Task: estimate the DD-RSH-CAM with spin-orbit coupling result for zincblende zinc monosulfide in F-43m.
Answer: calculated energy by which the lowest direct gap exceeds the band gap with the DD-RSH-CAM functional 0.00 eV

Q: What does DD-RSH-CAM with spin-orbit coupling give for CaY2S4 in Pnma?
A: The calculated energy by which the lowest direct gap exceeds the band gap with the DD-RSH-CAM functional is 0.00 eV.